{"formula": "Rb2Al2SeS3", "sg": "Pm", "xc": "PET-MAD-S 1.6 (machine-learned potential)", "mixing energy relative to RbAlS₂ and RbAlSe₂ in the Ama2 structure [meV/atom]": -2.367}